| crystal | symmetry | theory | maximum local moment m_max [μ_B] | magnetic polarization J [T] | energetic preference for ferromagnetism over the lowest-lying alternative ordering [meV per magnetic atom] |
|---|---|---|---|---|---|
| trigonal LiCuCr₂O₄ | P-3m1, no. 164 | r2SCAN+U | 2.41 | 0.00 | -25 |
| monoclinic Fe₅O₇F | Cm, no. 8 | r2SCAN+U | 3.96 | 0.40 | -267 |
| MnAlCl5 | C2/c | r2SCAN+U | 4.43 | 0.00 | -13 |
| triclinic Cr₃V₁₆O₁₈F₂ | P-1, no. 2 | r2SCAN+U | 2.99 | 0.11 | -283 |
| monoclinic LaFeSiO₅ | C2/c, no. 15 | r²SCAN | 3.71 | 0.00 | -194 |
| triclinic Cr₂B₂O₅ | P-1, no. 2 | r2SCAN+U+rVV10 | 3.07 | 0.00 | -37 |
| K2AgFeI6 | C2 | r2SCAN+rVV10 | 3.68 | 0.00 | -7 |
| tetragonal GdNbIr₂Sb₂ | I-42d, no. 122 | r²SCAN | 7.04 | 0.00 | -4 |